Calculated properties

We ran PBE on BaSe (space group Fm-3m) (at the lattice parameters of BaTe) and found that its bulk modulus is 15 GPa. Measurements on unstrained BaSe (rock-salt, Fm-3m) find a bulk modulus of 36 GPa.